Computed values

Ta7Ni18Pd3 [P21/m], (001) surface, no spin
functional: r²SCAN
surface energy σ: 1.6 J m⁻²

CdMg2Se5Zn2 [No. 44]
functional: r2SCAN+rVV10
crystallographic density Dx: 4.57 g/cm^3
E_hull (compound itself excluded from the hull): 21 meV atom⁻¹
energy of cohesion: 3.23 eV/atom

I2Na2SrTe(110) surface [No. 72], against: InP
functional: r2SCAN+rVV10
ionization potential (semilocal DFT): 4.98 eV
CBM depth below vacuum (semi-local functional): 1.80 eV

Cd4Mg3PbSe16Zn8 [No. 115]
functional: HSEsol
calculated band gap Eg: 1.0 eV

Na6CrO4(O2)2 [Pmn21]
functional: r²SCAN
enthalpy of formation: -1.6 eV/atom

GaPdSn(111) surface [No. 216]
functional: PBEsol
surface energy σ: 0.8 J m⁻²

Mg2Zn [Fddd], slab: large
functional: r²SCAN
remark: −0.90 eV and −0.89 eV on other faces
adsorption energy E_ads of N at the r2SCAN level: -0.68 eV

La2Ti2Si2O11 [C2/m], ion: Cu, by: interstitial, directions: 1
functional: a search for hops corrected in HSE06 (with a learned potential, which alone relaxed some or all structures)
copper interstitial migration energy along the most favorable pathway (HSE06): 3.11 eV

HfInScSe4 [No. 11]
functional: r2SCAN+rVV10
crystallographic density Dx: 6.05 g/cm^3
energy of cohesion: 4.90 eV/atom

chalcopyrite zinc silicon diphosphide [No. 122], neutral vacant zinc site (Va(Zn))
functional: r²SCAN
change in total supercell magnetisation on introducing a vacancy: 1.76 μ_B

HgSe24Sn12 [No. 148]
functional: PBEsol
mean atomic volume: 27 A^3/atom

O5Pr2S2Ti2 [No. 139]
functional: r²SCAN
compression modulus: 133 GPa

Hf2Te11 [No. 38]
functional: r2SCAN+D4
total magnetic moment per atom: 0.0 Bohr magnetons per atom

Pt4Br7F9 [P1]
functional: rev-vdW-DF2
crystallographic density Dx: 6.28 g/cm^3
E_hull (compound itself excluded from the hull): 46 meV atom⁻¹

Ba7Ca8CuO32 [No. 1]
functional: PBE0
calculated band gap Eg: 3.1 eV

Mg3SSe2 [No. 5], neutral vacant magnesium site (Va(Mg))
functional: r2SCAN+rVV10
change in total supercell magnetisation on introducing a vacancy: 2 μ_B